Crystal & Case & Functional & Remark & Distance from the moved O to the nearest O (after relaxation) [Å] & Distance from the moved O to the nearest Al (after relaxation) [Å] \\
\hline
polar o-phase (Pca21) Hf0.5Zr0.5O2(001) with RhAl(110) top and bottom contacts shorted together & 8 cation planes thick, ordered alloy, CsCl-type RhAl strained to fit the film, abrupt single-domain model, polarization counted from cubic fluorite, polarized from bottom to top, with one O moved from the film's outermost layer into the electrode at the top interface, one per 79 Å², neutral cell & r2SCAN+rVV10 & not checked against measurements; an electrode reconstructed; the defect is spread over several sites & 2.98 & 1.82 \\